| compound | theory | remark | n-type SBH [eV] | p-type SBH [eV] |
|---|---|---|---|---|
| P-6m2 WN(10-10) on Fd-3m Si(100) | r2SCAN+rVV10 with HSE06 band edges | this method failed a lab check: a barrier's change between two metals on one substrate | 0.516 | 0.600 |
| Fm-3m Al(111) on R-3m B6O(0001), fit 2 | r2SCAN+rVV10 with HSE06 band edges | this method failed a lab check: a barrier's change between two metals on one substrate | 0.0283 | 2.78 |